Li2TeCl6 [P-31m], sheet, 1 layer by HSE06+D3 => CBM effective mass 1.01 m₀
InAlPSb [Pmc2₁, No. 26], tin at the antimony position, 1 in every 8 substituted by HSE06 (remark: doubtful) => substitution energy E_sub 1.11 eV
La₂Pd₄AgSi₃ [P4̄m2, No. 115], lithium at the palladium position (site 2 of 3), 1 in every 16 substituted by r²SCAN => substitution energy E_sub 1.07 eV
Fe₆Co₄PdNi [P2/m, No. 10], neutral palladium on the cobalt site (site 1 of 2), supercell size: 24 atoms by PBEsol => mean outward relaxation of the nearest neighbours around the defect 0.039 Å, maximum host-atom displacement 0.103 Å
ZrCo₄Au [F4̄3m, No. 216], iridium at the cobalt position, 1 in every 16 substituted by r²SCAN => substitution energy E_sub -0.47 eV
Fe₁₁Si [Cmmm, No. 65], (010) facet, 5.9 Å thick layer by HSE06 => magnetic moment 2.57 μ_B/atom
Fe₃Al₂ [Fdd2, No. 43] by SevenNet-0 (machine-learned potential) => atomic volume 12.2 Å3/atom
TiNi₆Ge [P4/mmm, No. 123], neutral missing nickel atom (next to 4 Ge and 8 Ni), supercell size: 32 atoms by MS-B86bl => density of states N(E) averaged over approximately EF ± 0.4 eV 0.582 states/eV per atom